Computed values

B3LYP-D4/C-PCM with no outer waters gives [Hg(C3H4N2)(OH)(H2O)]⁺ in aqueous solution (T-shaped, singlet, ligand bound by 1 ring N, protonated at ring N; ligand, in any protonation state: imidazole) a mercury–ring nitrogen bond length of 2.053 angstrom, a Hg–O(hydroxo) bond length of 1.997 angstrom and a d(Hg–OH2) of 2.751 angstrom. rev-vdW-DF2 predicts that Sc(CH3CH(CH2)CH3)Cl2 on Al/Sc-terminated Al3Sc(111) (remark: this method missed its lab check) has a formation energy ΔEf with respect to solid scandium and gaseous CH4, HCl and H2 of -2.98 eV. B2GP-PLYP-D3(BJ)//ωB97X-D3(BJ) predicts that the gas-phase dissociation Si(allyl)Cl3 → SiCl3 + allyl (remark: not checked against measurements) has a bond strength (BDE, 0 K) of 3.29 eV. HSE06 gives interstitial Pd in alpha-quartz SiO2 in P3221 (with the pure elements as reservoirs) (remark: a lower state may be missing; a hybrid suits this metal reservoir poorly; not checked against measurements) a formation energy at the VBM for charge state -2 of 17.45 eV. HSE06+D3(BJ) gives an O vacancy near the interface of a-SiO2 on ML MoS2 (2.5 Å into the amorphous SiO2 from interface 1, total charge 0, reaction: Si-Si + HF → Si-F + H-Si) (remark: one path at one site in one model; not checked against measurements) an energy of the initial state with respect to the neutral site plus free HF of -0.42 eV, a transition-state energy, ETS, with the bare neutral site and HF in the gas phase as the energy zero of 0.65 eV and an energy change from the isolated neutral site and gaseous HF to the final state of -3.08 eV. ωB97M-V//ωB97X-D3(BJ) gives gaseous CHF2O (name: difluoromethoxy radical) an O 2p contribution to the hole orbital after ionisation without geometry relaxation of 84 %, a F 2p contribution to the hole orbital after ionisation without geometry relaxation of 14 % and a root-mean-square radius of the orbital emptied on vertical ionisation of 1.1 angstrom. ωB97M-V//PBE0-D3(BJ) gives the gas-phase reaction [CaF2]2 → 2 CaF2 (remark: not checked against measurements) a heat of dissociation at 298 K of 269.3 kJ/mol, a G(products) − G(reactants) at 298 K and 1 bar of 216 kJ/mol, a G(products) − G(reactants) at 500 K and 1 bar of 180 kJ/mol and a G(products) − G(reactants) at 700 K and 1 bar of 147 kJ/mol. PBEsol predicts that Cl substituting for Co at the Σ3 (112)[1-10] symmetric tilt grain boundary in fluorite CoSi2 (0.96 solutes per nm² of boundary) (remark: not checked against measurements) has a most-stable-site segregation energy, bulk CoSi2 same-site reference, negative when bound of -0.61 eV. r2SCAN predicts that an O atom (bonded to 1 In, 1 Ga and 1 Zn; 3.05 Å from the defect) at interstitial H (charge -1; as a hydroxyl; nearest metals In at 2.5 Å, In at 2.6 Å, Zn at 2.6 Å, Zn at 2.8 Å and In at 2.9 Å) in amorphous In-Ga-Zn oxide (In:Ga:Zn = 1:1:2) (remark: such values missed their lab check; a learned potential made the glass; metals trap two of the electrons, and in HSE06 such forms are almost never as stable as charge +1) has an oxygen-17 quadrupolar coupling C_Q of 4.23 MHz and an electric-field-gradient (EFG) asymmetry η of 0.52. HSE06 gives a Cd substitutional on Ge (Cd_Ge) in ordered Ge0.25Si0.75 in P-4m2, #115 (ordered alloy, elemental reference states for all atomic chemical potentials) (remark: not checked against measurements) a defect formation energy at mid-gap of 2.71 eV, a lowest-formation-energy charge state at midgap of -1 e, a formation energy at the VBM for charge state 0 of 2.78 eV, a formation energy at the VBM for charge state -1 of 3.17 eV and a formation energy at the VBM for charge state -2 of 3.88 eV. r2SCAN+rVV10//rev-vdW-DF2 predicts that the splitting of Al(CH3)3* into Al(CH3)2* and CH3* on the aluminum-terminated (001) face of theta-CuAl2 already bearing 1.6 acetylacetonate groups per square nanometer (1.83 nm² cell, acac: acetylacetonate) (remark: the same calculation in rev-vdW-DF2 missed its lab check on clean surfaces' barriers; it binds differently on the clean surface; the clean surface's cell may differ in width) has a transition-state destabilization relative to the clean surface, both energies referenced to the gas (positive = less stable) of 0.20 eV. harmonic transition-state theory on optB88-vdW//rev-vdW-DF2 predicts that the surface reaction SiH4(ads) + Cl(ads) → SiH3(ads) + HCl(ads) on Rh(111) bearing 4.0 preadsorbed Cl per nm² (cell cross-section 1.01 nm^2) (remark: the same calculation in rev-vdW-DF2 missed its lab check on clean surfaces' barriers; an adsorbed state may be short-lived; the saddle has no imaginary mode on a rigid slab; a lower path, on which other bonds change too, may exist; DFT didn't follow the whole path) has a log10 of the reverse rate constant in s⁻¹ at 300 °C, per site at unit coverages of 6.3. r2SCAN+rVV10 predicts that pseudomorphic Cu on bare MgO(100) (1 monolayer) has a work function of 5.15 eV, a nearest-neighbour distance between first-layer atoms and substrate O atoms of 2.18 angstrom, an average Bader charge of the first-layer atoms of -0.07 e, a magnitude of the topmost atomic layer's Hirshfeld magnetic moment per atom (spin only) of 0.00 μB and a surface-layer d-band centre with respect to the Fermi level of -1.67 eV. HSE06 gives a P–vacancy defect pair (P_Si–V_N) in β-silicon nitride in P6_3/m, #176 (charge +1, spin 1/2, on the N site with 3 Si at a mean 1.74 Å, about C1 symmetry, nucleus: Si with 3 N at 1.72 to 1.75 Å, 3.1 Å from the atom with the most spin) (remark: this charge is never the stable one; the isotropic part lacks core polarization) a weakest principal silicon-29 hyperfine coupling of -115 MHz, a ²⁹Si principal hyperfine coupling constant (intermediate in magnitude) of -117 MHz and a ²⁹Si HF tensor principal value Aii (largest in magnitude) of -158 MHz. r2SCAN+rVV10 predicts that Sc in place of Ga paired with Sc in place of Ga at the 180° domain wall on (21-30) in wurtzite GaN (an IDB* with a kink every 2½ cells, whose step moves those kinks, charge 0, defect at (0.333, 0.667, 0) and (-0.667, -0.333, 0) of the non-polar parent's cell, one defect per 87 Å² of wall) (remark: not checked against measurements) has an E_bind (defect–wall, positive when attractive) of 0.119 eV and an absolute value of the defect energy difference between the two domains of 0.000 eV. LAK with a full core hole on r2SCAN geometries gives an O atom (neighbours Ga at 1.84 Å (which has 4 O), In at 2.06 Å (4 O), In at 2.22 Å (6 O); 2.46 Å from the defect) at an O vacancy (charge +2; the missing O was bonded to 2 In and 1 Ga; nearest metals Ga at 2.1 Å, In at 2.5 Å, In at 2.5 Å, Ga at 2.6 Å and Ga at 3.3 Å) in InGaZnO4 in the amorphous state (remark: such values missed their lab check; a learned potential made the glass) an O K-edge absorption onset shift relative to the same atom without the defect of -0.41 eV and a centre-of-gravity shift of the O K-edge absorption spectrum with respect to the same atom in the defect-free cell of -0.06 eV. rev-vdW-DF2 predicts that atomic B adsorbed on Si-terminated NbSi2(10-12) has a minimum adsorbate–surface B–Si distance of 1.98 angstrom and a minimum adsorbate–surface B–Nb distance of 2.44 angstrom. r2SCAN+rVV10 on r2SCAN geometries gives an extra Ru atom in amorphous Ta2O5 (mean over cells' lowest sites) (remark: not checked against measurements; a learned potential made the glass) a (3+/4+) level relative to the valence band maximum of 1.44 eV, a (2+/3+) level relative to the valence band maximum of 2.01 eV, a (+/2+) level relative to the valence band maximum of 2.48 eV and a (0/+) level relative to the valence band maximum of 2.60 eV. LAK on r2SCAN geometries predicts that an O atom (bonded to 1 In and 2 Ga; 3.25 Å from the defect) at interstitial H (charge -1; as a hydroxyl; nearest metals In at 2.6 Å, In at 2.7 Å, Ga at 2.9 Å, Ga at 3.0 Å and Ga at 3.2 Å) in indium gallium oxide (amorphous, 1 In per 2 Ga) (remark: such values missed their lab check; a learned potential made the glass; metals trap two of the electrons, and in HSE06 such forms are almost never as stable as charge +1; includes a lasting rearrangement of the glass) has an oxygen-17 quadrupolar coupling C_Q of 3.12 MHz. In the lab, LiZn (Fd-3m) shows a = 6.222 Å (NaTl type (B32)). r2SCAN predicts that NaTl-type LiZn in Fd-3m has a unit cell dimension a of 6.0971 angstrom. r2SCAN predicts that V_Zn-mediated Na_Zn diffusion in wurtzite zinc oxide (path: the lowest for long-range travel within one plane, charge -3) (remark: the pair may not be bound; a rival form or path lies close; not checked against measurements) has a migration barrier at a hydrostatic volumetric strain of -1.5% of 1.103 eV, a migration barrier at a hydrostatic volumetric strain of +1.5% of 1.230 eV, a migration energy at -2% biaxial strain in the (001) plane of 1.034 eV, a migration energy at +2% biaxial strain in the (001) plane of 1.315 eV, an activation energy for migration in the most favorable orientation, uniaxially stressed along [100] to -1% strain of 1.091 eV and an activation energy for migration in the most favorable orientation, uniaxially stressed along [100] to +1% strain of 1.132 eV. LC-ωPBE-D3(BJ)/SMD//B3LYP-D4 with no outer waters predicts that the aqueous conversion of [Sb(C2H4NO2)(OH)2(H2O)] (roughly square pyramidal, singlet, ligand bound by 1 amine N and 1 carboxyl O) to [Sb(C2H5NO2)(OH)3] (seesaw, singlet, ligand bound by 1 carboxyl O, protonated at amine N) (balanced by liquid water; ligand, in any protonation state: glycinate) (remark: not checked against measurements) has a standard Gibbs energy change (ΔG°, 25 °C) of -5.8 kJ/mol. PBEsol ΔSCF on r2SCAN+rVV10 geometries predicts that a C atom (bonded to H and 2 C; one of 2 alike) of intact adsorbed Pt(MeCp)Me3 on clean RuAl(110) (coverage = 1.00/nm2) (remark: its lab check passed, but had no case like this; partly dissociated, with a bond stretched by over 18%; at best metastable, as a reacted form is lower) has a C 1s binding energy (referenced to the Fermi level, calibrated to one measured line) of 283.65 eV. rev-vdW-DF2 with spin-orbit coupling predicts that an antiparallel bilayer of WS2 on MoS2 midway between AbA BaB and AbA CbC stacking (stacking written from the bottom layer up, anion sites capitalized, lattice mismatch fully accommodated by strain, field-effect doping with two symmetric gates, 300 K electronic temperature, no relaxation upon doping) (remark: not checked against measurements) has an electronic free energy relative to AbA BaB stacking with 3×10¹³ electrons per cm² of 21.99 meV per unit cell.